Calculated properties

When H2S adsorbate on a bare silicon (100) substrate, p(2×2) buckled-dimer surface (coverage 0.85 per nm², intact) is calculated with HSE06-D3//r²SCAN+rVV10 (remark: the same calculation in r2SCAN+rVV10 missed its lab check; at best metastable, as a reacted form is lower in r2SCAN+rVV10), the adsorption energy (negative if bound) is -1.08 eV.
When a Zn atom (bonded to 5 O; to 4 O without the defect; 2.44 Å from the defect) at interstitial H (charge -1; as a hydroxyl; nearest metals Zn at 2.4 Å, Zn at 2.5 Å, Zn at 2.6 Å, In at 2.8 Å and Zn at 3.1 Å) in non-crystalline In–Ga–Zn oxide with [In]:[Ga]:[Zn] = 1:1:2 is calculated with HSE06 on r²SCAN geometries (remark: such values missed their lab check; a learned potential made the glass; it may ionize in a larger cell; metals trap two of the electrons, and in HSE06 such forms are almost never as stable as charge +1), the quadrupole coupling C_Q of ⁶⁷Zn is -19.8 MHz.
We ran HSE06 on the point defect Ir_i in β-Si3N4 in P63/m (in its lowest form at each charge) (remark: the supercell may bias an open shell's anisotropy; not checked against measurements) and found that its slope of the formation energy with tensile biaxial strain in the (001) plane (charge +1, Fermi level at the valence band top) is -67 meV/% and its slope of the formation energy with tensile strain under uniaxial stress along [100] (charge +1, Fermi level at the valence band top) is -19 meV/%.
When aqueous [Sr(C3H2O4)(H2O)6] (square antiprismatic, singlet, ligand bound by 2 carboxyl O; ligand, in any protonation state: malonate) is calculated with ωB97M-V/SMD//B3LYP-D4 with no outer waters, the Wiberg bond order from Sr to the ligand's carboxyl O is 0.06 and the Wiberg bond order from Sr to water is 0.05.